DFT results

| compound | space group | theory | remark | ΔH$_f$ [eV per atom] |
|---|---|---|---|---|
| trigonal C$_2$NbSi$_2$Sn | P3m1 | DFT (LDA) | doubtful: it includes the strain energy of another functional's geometry | 0.43 |